Computed values

crystal & symmetry & functional & result \\
\hline
ZnBeCr4S8 & F-43m & r2SCAN & valence-band separation E$_{v1}$ − E$_{v2}$ within the VBM spin channel 0.00 eV \\
Cs$_{3}$PdS$_{2}$ & R-3c & r2SCAN+rVV10 & electron effective mass 8.00 m_0 \\